Computed values

Q: What does MACE-MPA-0 (machine-learned potential) give for Hf5TiZr2O2 [No. 139]?
A: The volume is 17.7 Å³/atom.

Q: What does r2SCAN give for Nb2V3Al (10-10) [No. 194] (12.7 Å film)?
A: The surface energy is 2.59 J/m2.

Q: What does HSE06 give for Hf2Mo2C3Si [P3m1]?
A: The density of states within about 0.4 eV of the Fermi level is 0.320 states/eV per atom.

Task: estimate the HSE06 result for O-site N in Ni3AuO [No. 221] (1 in 7).
Answer: substitution energy 0.94 eV

Q: What does PBEsol give for a neutral vacancy on the K sublattice in ordered K0.4Li0.6I [No. 12] (30-atom cell, from the pure elements)?
A: The defect formation energy is 3.97 eV.

Task: estimate the r2SCAN+SOC result for AuSb [No. 225].
Answer: volume 23.0 Å³/atom

Q: What does PET-OMat-S (machine-learned potential) give for a neutral La vacancy (12-fold site) in La3Al4Si6 [P-3m1] (52-atom cell, from the pure elements)?
A: The defect formation energy is 3.81 eV.

Q: What does HSE06 give for AgCu2PS4 [Pmn21]?
A: The volume is 18.8 Å³/atom.

Q: What does r2SCAN give for rock-salt GaTe [Fm-3m]?
A: The calculated band gap is 0.00 eV.
Measurements on GaTe (layered, C2/m) find a band gap of 1.66 eV (300 K).

Task: estimate the LDA result for Hf4SSe4Te3 [P1].
Answer: density of states within about 0.4 eV of the Fermi level 0.200 states/eV per atom

Task: estimate the HSE06 result for Sc2InSe (11-20) [No. 166] (5.4 Å film).
Answer: work function 3.26 eV

Task: estimate the MS-B86bl result for Mg substituting for Al (site 1 of 4) in Al7P6As [Imm2] (1 in 14) (remark: doubtful: it includes the strain energy of another functional's geometry).
Answer: substitution energy 1.41 eV